Calculated properties

* LiNdTi₂O₆ in Pmc2₁, #26: r²SCAN electronic permittivity by r2SCAN 5.15
* Nb₃AlC in Cmcm, #63: r²SCAN elongation of the equilibrium shape 1.01, flatness of the equilibrium shape 1.13, share of the equilibrium shape on its main form of face 34 %, mean surface energy of the equilibrium shape 2.503 J/m², formation energy of a 5 nm particle -0.221 eV per atom, sphericity of the equilibrium shape 0.93